r2SCAN predicts that TiZrSb [I4mm] has an average DOS within approximately ±0.2 eV of the Fermi level of 0.998 states/eV per atom, a ⟨vF⟩ of 2.349 10⁵ m/s, a directionally averaged bare plasma frequency of 3.020 eV, an in-plane Drude plasma frequency of 2.629 eV, a Drude plasma frequency for light polarized along c of 3.679 eV and a (ρλ)_avg over directions of 14.44 10⁻¹⁶ Ω m².
LDA gives Ta4Ge3P [C2] (remark: doubtful: it includes the strain energy of another functional's geometry) an enthalpy of formation of -0.30 eV/atom.
LAK gives CaNi3Al2 intermetallic [P6/mmm] (at p = 8 GPa) (remark: doubtful) an average DOS within approximately ±0.2 eV of the Fermi level of 0.374 states/eV per atom.
TPSS predicts that indium yttrium silicide (In2YSi2) [I4/mmm] (at the lattice parameters of Mg2YSi2) has a computed VBM–CBM gap of 0.00 eV.
HSE06 gives AuCuZn intermetallic [P3m1] a V/N of 14.6 A^3/atom.
r2SCAN0 gives thallium tantalum fluoride (TlTaF6) [Fm-3m] a computed VBM–CBM gap of 7.24 eV.
PET-MAD-S 1.6 (machine-learned potential) predicts that HfAu4Zn intermetallic [Cmmm] has a bulk modulus B of 128 GPa.
PBEsol gives niobium cobalt phosphide (NbCoP) [P-62m] (remark: without LO-TO splitting) a top zone-centre optical mode of 409 cm⁻¹.
PET-OMat-S (machine-learned potential) gives lead tin telluride (PbSn3Te4) [Cmmm] an enthalpy of formation of -0.32 eV/atom.
r2SCAN gives scandium gallium aluminum nitride (ScGaAl2N4) [Cm] an enthalpy of formation of -1.41 eV/atom.
PBEsol predicts that Ti6IrBi [Pm-3] has an average DOS within approximately ±0.2 eV of the Fermi level of 1.089 states/eV per atom, a shear modulus (VRH average) of 51.93 GPa, a Young's modulus (Voigt–Reuss–Hill average) of 139.3 GPa, an elastic stiffness coefficient c11 of 237.1 GPa, an elastic stiffness coefficient c12 of 100.5 GPa and an elastic stiffness coefficient c44 of 43.17 GPa.
HSE06 predicts that SeO2 [P212121] has a computed VBM–CBM gap of 4.73 eV.
r2SCAN gives Ag4Al intermetallic [Immm] (at p = 15 GPa) a lowest ω_opt(Γ) (< 0 if imaginary) of 73.67 cm⁻¹.
r2SCAN gives platinum [Fm-3m] (-0.5% isotropic strain within the (110) plane) an EPC constant λ of 0.670 and an electron mean free path λ (300 K) of 5.220 nm. As measured, unstrained Pt (Fm-3m) has an electron–phonon coupling constant of 0.6 (empirical, from tunnelling, Tc and specific heat).
HISS gives MgHg3SeTe3 [R3m] (+0.8% biaxial strain in the (0001) plane) a computed VBM–CBM gap of 0.51 eV.
r2SCAN predicts that Cu8Co intermetallic [I4/mmm] has a V/N of 11.5 A^3/atom.
MS-PBEl predicts that lead zinc telluride (Pb3Zn2Te5) [R3m] has a harmonic mean of the directional hole effective masses of 0.539 mₑ.
DD-r2SCANH predicts that cesium gold iodide (Cs2AuI) [Cmcm] has a computed Eg^dir of 2.191 eV.
PBEsol gives CsRbThGeS4 [P2/m] a vt (polycrystal) of 2.205 km/s and a θD from elastic constants of 239.9 K.
revPBE0 gives Ga3Al3P2Sb4 [P3m1] a computed VBM–CBM gap of 0.76 eV.
WC predicts that Ni3Zn3Si [R-3m] (on the lattice of Ni3Zn3Ga) has a highest spin moment of any atom of 0.000 μB.
r2SCAN+D3(BJ) predicts that AsSeBr [P21/m] has a length of lattice vector a of 6.375 Å, a b of 3.783 Å, a unit-cell parameter c of 6.629 Å, a crystal density of 4.857 g cm⁻³, a mean nearest-neighbour distance of 2.598 Å and a mean bond length at the Br site for 3-fold coordination of 2.896 Å.
r2SCAN predicts that insoluble anhydrite (calcium sulfate) has a lowest ω_opt(Γ) (< 0 if imaginary) of 60.79 cm⁻¹, a mean phonon thermal conductivity κph at a temperature of 300 K of 5.806 W/(m·K) and a κl,avg (300 K, no isotope scattering) of 5.856 W/(m·K). Experimentally, it has a thermal conductivity of 4.76 W/(m K) (anhydrite, polycrystal, 298 K, average over crystal orientations).
HSE06 predicts that mercury zinc selenide (HgZn3Se4) [P3m1] has a computed Eg^dir of 1.215 eV.
r2SCAN predicts that rhombohedral lanthanum gallate [R-3c] (+3.6% biaxial strain in (0001), no Poisson relaxation) has an E(ε) − E(0) of 40.46 meV per atom and an average of the two in-plane principal stresses (tension taken as positive) of 14.11 GPa.
r2SCAN+D3(BJ)-ATM predicts that indium gallium oxide (InGaO3) [R3c] (+1.5% biaxial strain in (0001), no Poisson relaxation) has a computed VBM–CBM gap of 2.18 eV. Measurements on unstrained InGaO3 (β-Ga2O3 type, C2/m) find a band gap of 3.3 eV (approximate).
rSCAN predicts that CrPd3 [Pm-3m] (on the lattice of CrRh3) has an average DOS within approximately ±0.2 eV of the Fermi level of 1.259 states/eV per atom, a ⟨vF⟩ of 2.759 10⁵ m/s, a spin polarization near EF of 52.22 % and a highest spin moment of any atom of 3.215 μB.
HSE06+BSE gives GeHfO3 [P21/m] a BSE refractive index at 589 nm of 2.406.
SOGGA11 predicts that PbHgSe2 [P3m1] has an elastic stiffness coefficient c13 of 18.93 GPa, an elastic stiffness coefficient c33 of 28.33 GPa, an elastic stiffness coefficient c44 of 3.03 GPa, a Poisson's ratio (Voigt–Reuss–Hill average) of 0.398, an aggregate compressional wave velocity VP of 2.230 km/s and a vt (polycrystal) of 0.920 km/s.
HSE06 predicts that strontium scandium antimonide (SrScSb) [I4/mmm] has an average DOS within approximately ±0.2 eV of the Fermi level of 0.873 states/eV per atom, a shear modulus (VRH average) of 27.78 GPa, a Young's modulus (Voigt–Reuss–Hill average) of 69.57 GPa, an elastic stiffness coefficient c11 of 87.62 GPa, an elastic stiffness coefficient c12 of 33.39 GPa and an elastic stiffness coefficient c13 of 22.29 GPa.
PBEsol predicts that tungsten diarsenide [C2/m] (+0.5% isotropic strain within the (001) plane) has a lowest ω_opt(Γ) (< 0 if imaginary) of 116.3 cm⁻¹.
PBEsol+SOC predicts that β-erbium dihydride (-2% isotropic strain within the (110) plane) has a net magnetic moment μ of 0.80 Bohr magnetons per atom.